Rb2TlTeS (P21/m, #11) by r2SCAN+rVV10 -> unscreened Drude plasma energy 2.68 eV, minimum unscreened ħω_p over polarizations 0.12 eV, lowest plasmon energy ħω_pl 1.85 eV, onset of interband transitions 2.03 eV, transparency window width above the plasmon energy 0.18 eV, solar absorptance of an opaque sample 70 %
Mg4Ni2Sn5 (P2/m, #10) by DFT (r2SCAN) -> unscreened Drude plasma energy 5.82 eV, minimum unscreened ħω_p over polarizations 4.26 eV, lowest plasmon energy ħω_pl 13.44 eV, LSPR quality factor −ε′/ε″ (λ = 633 nm) 0.65, solar absorptance of an opaque sample 24 %, visible light transmittance of a 10 nm film 16 %
La6As5S (C2/m) by r2SCAN+rVV10 -> unscreened Drude plasma energy 2.85 eV, minimum unscreened ħω_p over polarizations 2.79 eV, lowest plasmon energy ħω_pl 0.88 eV, transparency window width above the plasmon energy 0.42 eV, solar absorptance of an opaque sample 67 %, visible light transmittance of a 10 nm film 48 %
Ca3RhC4 (C2/m, #12) by DFT (r2SCAN) -> unscreened Drude plasma energy 2.53 eV, minimum unscreened ħω_p over polarizations 1.53 eV, lowest plasmon energy ħω_pl 10.25 eV, solar absorptance of an opaque sample 67 %, visible light transmittance of a 10 nm film 53 %, hyperbolic bandwidth 0.42 eV
SrLa2Ag2 (Cmcm, #63) by DFT (r2SCAN) -> unscreened Drude plasma energy 2.79 eV, minimum unscreened ħω_p over polarizations 1.96 eV, lowest plasmon energy ħω_pl 10.43 eV, LSPR quality factor −ε′/ε″ (λ = 633 nm) 0.68, solar absorptance of an opaque sample 38 %, visible light transmittance of a 10 nm film 40 %
Ba3Ir2Zn7 (I4/mmm) by DFT (r2SCAN) -> unscreened Drude plasma energy 2.10 eV, minimum unscreened ħω_p over polarizations 1.81 eV, lowest plasmon energy ħω_pl 10.37 eV, solar absorptance of an opaque sample 59 %, visible light transmittance of a 10 nm film 48 %, hyperbolic bandwidth 0.00 eV
CoAgZn6 (P4/mmm, #123) by DFT (r2SCAN) -> unscreened Drude plasma energy 6.65 eV, minimum unscreened ħω_p over polarizations 6.07 eV, lowest plasmon energy ħω_pl 12.56 eV, LSPR quality factor −ε′/ε″ (λ = 633 nm) 0.40, solar absorptance of an opaque sample 29 %, visible light transmittance of a 10 nm film 16 %
Ti4Co3Ir (R-3m) by DFT (r2SCAN) -> unscreened Drude plasma energy 3.49 eV, lowest plasmon energy ħω_pl 15.40 eV, solar absorptance of an opaque sample 48 %, visible light transmittance of a 10 nm film 19 %, hyperbolic bandwidth 0.00 eV, mean imaginary dielectric constant ε₂ due to interband transitions at wavelengths of 800 to 2500 nm 21
La2CuGe3 (P-6m2, #187) by DFT (r2SCAN) -> unscreened Drude plasma energy 3.68 eV, minimum unscreened ħω_p over polarizations 1.36 eV, lowest plasmon energy ħω_pl 13.65 eV, LSPR quality factor −ε′/ε″ (λ = 633 nm) 0.04, solar absorptance of an opaque sample 45 %, visible light transmittance of a 10 nm film 24 %
Pd8GeSb2 (Immm) by DFT (r2SCAN) -> unscreened Drude plasma energy 3.71 eV, minimum unscreened ħω_p over polarizations 3.37 eV, LSPR quality factor −ε′/ε″ (λ = 633 nm) 0.36, solar absorptance of an opaque sample 38 %, visible light transmittance of a 10 nm film 26 %, hyperbolic bandwidth 0.00 eV
Ti3Ir2Zn3 (P-62m) by DFT (r2SCAN) -> unscreened Drude plasma energy 3.16 eV, minimum unscreened ħω_p over polarizations 3.01 eV, lowest plasmon energy ħω_pl 14.01 eV, solar absorptance of an opaque sample 41 %, visible light transmittance of a 10 nm film 20 %, hyperbolic bandwidth 0.00 eV
Ca2Ag9In (R-3m, #166) by DFT (r2SCAN) -> unscreened Drude plasma energy 4.87 eV, minimum unscreened ħω_p over polarizations 4.80 eV, lowest plasmon energy ħω_pl 8.82 eV, LSPR quality factor −ε′/ε″ (λ = 633 nm) 1.8, solar absorptance of an opaque sample 22 %, visible light transmittance of a 10 nm film 40 %
La2NiRhGe4 (Amm2, #38) by DFT (r2SCAN) -> unscreened Drude plasma energy 4.24 eV, minimum unscreened ħω_p over polarizations 2.72 eV, lowest plasmon energy ħω_pl 14.92 eV, solar absorptance of an opaque sample 46 %, visible light transmittance of a 10 nm film 32 %, hyperbolic bandwidth 0.00 eV
NbPt5Zn (P4/mmm, #123) by DFT (r2SCAN) -> unscreened Drude plasma energy 3.93 eV, minimum unscreened ħω_p over polarizations 2.58 eV, solar absorptance of an opaque sample 41 %, visible light transmittance of a 10 nm film 9 %, hyperbolic bandwidth 0.16 eV, mean imaginary dielectric constant ε₂ due to interband transitions at wavelengths of 800 to 2500 nm 21
BaMg2Au3 (Cmcm) by DFT (r2SCAN) -> unscreened Drude plasma energy 3.62 eV, minimum unscreened ħω_p over polarizations 3.26 eV, lowest plasmon energy ħω_pl 8.16 eV, LSPR quality factor −ε′/ε″ (λ = 633 nm) 0.67, solar absorptance of an opaque sample 34 %, visible light transmittance of a 10 nm film 33 %
SrZn2 (P6/mmm, #191) by DFT (r2SCAN) -> unscreened Drude plasma energy 6.01 eV, minimum unscreened ħω_p over polarizations 5.45 eV, lowest plasmon energy ħω_pl 10.33 eV, LSPR quality factor −ε′/ε″ (λ = 633 nm) 1.8, solar absorptance of an opaque sample 27 %, visible light transmittance of a 10 nm film 51 %
Sc2CoRh (P4/mmm, #123) by DFT (r2SCAN) -> unscreened Drude plasma energy 3.46 eV, lowest plasmon energy ħω_pl 12.28 eV, LSPR quality factor −ε′/ε″ (λ = 633 nm) 0.06, solar absorptance of an opaque sample 45 %, visible light transmittance of a 10 nm film 31 %, hyperbolic bandwidth 0.00 eV
EuGaAl3 (I4mm, #107) by DFT (r2SCAN) -> unscreened Drude plasma energy 3.66 eV, minimum unscreened ħω_p over polarizations 2.86 eV, lowest plasmon energy ħω_pl 13.61 eV, solar absorptance of an opaque sample 41 %, visible light transmittance of a 10 nm film 16 %, hyperbolic bandwidth 0.00 eV
Ba4SbP (P4/mmm) by r2SCAN+rVV10 -> unscreened Drude plasma energy 2.23 eV, lowest plasmon energy ħω_pl 8.91 eV, solar absorptance of an opaque sample 72 %, visible light transmittance of a 10 nm film 60 %, hyperbolic bandwidth 0.00 eV, mean imaginary dielectric constant ε₂ due to interband transitions at wavelengths of 800 to 2500 nm 3.3
RhPd2Pt (P4/mmm) by DFT (r2SCAN) -> unscreened Drude plasma energy 7.04 eV, minimum unscreened ħω_p over polarizations 6.90 eV, LSPR quality factor −ε′/ε″ (λ = 633 nm) 0.86, solar absorptance of an opaque sample 22 %, visible light transmittance of a 10 nm film 17 %, hyperbolic bandwidth 0.00 eV
Y6Mg23Sn (Fm-3m, #225) by DFT (r2SCAN) -> unscreened Drude plasma energy 2.56 eV, lowest plasmon energy ħω_pl 11.35 eV, LSPR quality factor −ε′/ε″ (λ = 633 nm) 0.33, solar absorptance of an opaque sample 31 %, visible light transmittance of a 10 nm film 22 %, mean imaginary dielectric constant ε₂ due to interband transitions at wavelengths of 800 to 2500 nm 56
TmPdGa2 (Cmcm, #63) by DFT (r2SCAN) -> unscreened Drude plasma energy 4.59 eV, minimum unscreened ħω_p over polarizations 4.48 eV, lowest plasmon energy ħω_pl 14.30 eV, LSPR quality factor −ε′/ε″ (λ = 633 nm) 0.13, solar absorptance of an opaque sample 43 %, visible light transmittance of a 10 nm film 26 %
Ni4Rh4Pt (I4/mmm, #139) by DFT (r2SCAN) -> unscreened Drude plasma energy 5.22 eV, minimum unscreened ħω_p over polarizations 5.13 eV, LSPR quality factor −ε′/ε″ (λ = 633 nm) 0.58, solar absorptance of an opaque sample 25 %, visible light transmittance of a 10 nm film 13 %, hyperbolic bandwidth 0.00 eV
ZrNbAg (P4/nmm) by DFT (r2SCAN) -> unscreened Drude plasma energy 4.78 eV, minimum unscreened ħω_p over polarizations 3.90 eV, lowest plasmon energy ħω_pl 11.02 eV, solar absorptance of an opaque sample 40 %, visible light transmittance of a 10 nm film 17 %, hyperbolic bandwidth 0.00 eV
SrLa4Ag5 (P4/mmm, #123) by DFT (r2SCAN) -> unscreened Drude plasma energy 4.11 eV, minimum unscreened ħω_p over polarizations 3.24 eV, lowest plasmon energy ħω_pl 10.61 eV, LSPR quality factor −ε′/ε″ (λ = 633 nm) 0.27, solar absorptance of an opaque sample 41 %, visible light transmittance of a 10 nm film 39 %
Ba2Sr2Ga3 (C2/m) by DFT (r2SCAN) -> unscreened Drude plasma energy 2.88 eV, minimum unscreened ħω_p over polarizations 1.65 eV, lowest plasmon energy ħω_pl 9.57 eV, LSPR quality factor −ε′/ε″ (λ = 633 nm) 0.41, solar absorptance of an opaque sample 42 %, visible light transmittance of a 10 nm film 37 %
Er2NiAs2 (P63/mmc, #194) by DFT (r2SCAN) -> unscreened Drude plasma energy 2.14 eV, minimum unscreened ħω_p over polarizations 1.70 eV, lowest plasmon energy ħω_pl 0.56 eV, transparency window width above the plasmon energy 0.00 eV, solar absorptance of an opaque sample 57 %, visible light transmittance of a 10 nm film 35 %
Hf2Ni3Al (P63/mmc, #194) by DFT (r2SCAN) -> unscreened Drude plasma energy 3.32 eV, minimum unscreened ħω_p over polarizations 3.10 eV, lowest plasmon energy ħω_pl 18.24 eV, LSPR quality factor −ε′/ε″ (λ = 633 nm) 0.04, solar absorptance of an opaque sample 38 %, visible light transmittance of a 10 nm film 19 %
BaSc4Al5 (P4/mmm, #123) by DFT (r2SCAN) -> unscreened Drude plasma energy 3.23 eV, minimum unscreened ħω_p over polarizations 1.61 eV, lowest plasmon energy ħω_pl 12.46 eV, LSPR quality factor −ε′/ε″ (λ = 633 nm) 0.13, solar absorptance of an opaque sample 43 %, visible light transmittance of a 10 nm film 21 %
ErNi3Al9 (R32, #155) by DFT (r2SCAN) -> unscreened Drude plasma energy 3.43 eV, minimum unscreened ħω_p over polarizations 3.22 eV, lowest plasmon energy ħω_pl 16.37 eV, solar absorptance of an opaque sample 48 %, visible light transmittance of a 10 nm film 18 %, hyperbolic bandwidth 0.00 eV
Ca2Ag3 (Cmce) by DFT (r2SCAN) -> unscreened Drude plasma energy 4.70 eV, minimum unscreened ħω_p over polarizations 3.85 eV, lowest plasmon energy ħω_pl 3.54 eV, transparency window width above the plasmon energy 0.00 eV, LSPR quality factor −ε′/ε″ (λ = 633 nm) 1.7, solar absorptance of an opaque sample 23 %
Ba2Pd6ZnGa (C2/m, #12) by DFT (r2SCAN) -> unscreened Drude plasma energy 3.66 eV, minimum unscreened ħω_p over polarizations 3.24 eV, solar absorptance of an opaque sample 50 %, visible light transmittance of a 10 nm film 23 %, hyperbolic bandwidth 0.00 eV, mean imaginary dielectric constant ε₂ due to interband transitions at wavelengths of 800 to 2500 nm 15